Calculated properties

Substitutional P on the Se site in Sc2S2Se (space group Immm) (on 1 of 7 sublattice sites) was studied in r²SCAN, where its computed widest DOS gap near the Fermi level E_F equals 0.725 eV and its computed energy of the lowest unoccupied state relative to the highest occupied state equals 0.725 eV.
Within revM06, substitutional Cr on the Se site (site 2 of 2) in beta-SeO2 (on 1 of 8 sublattice sites) is found to have a computed widest DOS gap near the Fermi level E_F of 5.704 eV, a computed energy of the lowest unoccupied state relative to the highest occupied state of 5.704 eV, a net spin magnetization integrated over the cell of 2 Bohr magnetons and a maximum atom-resolved spin moment of 2.141 Bohr magnetons.
Substitutional Pb on the In site (6-fold site) in Pd2In3 (space group P-3m1) (on 1 of 18 sublattice sites) was studied in LDA (remark: doubtful: it includes the strain energy of another functional's geometry), where its ΔE_sub equals 0.85 eV.
The (100) facet of BaSn2Ge2 (space group I4/mmm) (7.4 Å thick) was studied in mBEEF (remark: doubtful: it includes the strain energy of another functional's geometry), where its surface energy per unit area equals 0.39 J/m2.